formula & space group & system & functional & remark & formation enthalpy [eV atom⁻¹] & measured \\
\hline
TaVMo8Ge3Si3 & C2, monoclinic & - & r²SCAN & - & -0.3 & - \\
GeSc2Te2S2 & I-4m2, tetragonal & - & PW91 & doubtful: it includes the strain energy of another functional's geometry & -0.9 & - \\
BiSb5Se3Te6 & Cm & - & PBEsol+D3 & doubtful: it includes the strain energy of another functional's geometry & -0.2 & - \\
Sc2O3 & R-3 & - & MACE-MPA-0+D3(BJ) (machine-learned potential) & - & -3.7 & Sc2O3 (C-type (bcc), Ia-3): formation enthalpy -1909 kJ/mol (298.15 K) \\
SiC & Iba2, orthorhombic & - & SCAN & doubtful: it includes the strain energy of another functional's geometry & 0.4 & SiC (β, cubic, F-43m): formation enthalpy -65.3 kJ/mol (298 K) \\
Y3TiO6 & R3, rhombohedral & - & GGA-PBE & - & -3.3 & - \\
CdZnCl4 & C2/m & - & PBE+D3(BJ) & - & -1.2 & - \\
MgCdS2 & R-3m & - & PET-MAD-S 1.6 (machine-learned potential) & - & -1.2 & - \\
HfTi2N3 & I4/mmm, tetragonal & - & GGA-PBEsol & - & -1.9 & - \\
ScGaAlN3 & P3m1, trigonal & - & MACE-MPA-0+D3(BJ) (machine-learned potential) & - & -1.2 & - \\
CoCuAl & I4mm, tetragonal & - & WC & doubtful: it includes the strain energy of another functional's geometry & -0.2 & - \\
Mo3Te2Se4 & - & sheet & GGA-PBE & - & -0.5 & - \\